First-principles data

crystal  symmetry  method  volume per atom [Å3/atom]
TaNb2Si6  C222  PBEsol  14.4